compound & symmetry & system & method & calculated band gap [eV] & experimental value \\
\hline
ZrAuCuIn & F-43m & on the lattice of ZrRhCuIn & WC & 0.00 & - \\
Mg$_6$AgGa$_2$ & P-62m & - & WC & 0.00 & - \\
AlNb$_3$ & Immm & - & MS1 & 0.00 & AlNb3 (Pm-3n): band gap 0 eV (a metal, no gap) \\
MoTlOF$_2$ & P4/mmm & - & DFT (r2SCAN) & 0.00 & - \\
Nb$_3$C$_4$ & Immm & at the lattice parameters of Nb$_3$B$_4$ & hybrid DFT (HSE06) & 0.00 & - \\
Bi$_2$Sb$_2$SeTe$_5$ & Cm & [100]–[010] shear strain: +3% & r2SCAN+D3(BJ) & 0.40 & - \\
Hf4Pt3Pd & Pm & - & r2SCAN+rVV10 & 0.00 & - \\
B4P3As & Amm2 & - & GFN1-xTB (tight binding) & 1.83 & - \\
Hf$_5$MoNi$_4$ & P4/mmm & - & hybrid DFT (HSE06) & 0.00 & - \\
Pb$_3$SnMgTe$_5$ & R3m & - & hybrid DFT (HSE06) & 0.88 & - \\
RuP4 & C2221 & - & TASK & 1.10 & RuP4 (r, CdP4 type, P21/c): band gap 0.38 eV (powder, 300 to 500 K, thermal gap, twice the resistivity activation energy, resistivity vs temperature) \\
MnZrO$_3$ & R3c & (0001) in-plane biaxial strain of +1.5%, no out-of-plane cell relaxation & hybrid DFT (HSE06) & 4.56 & - \\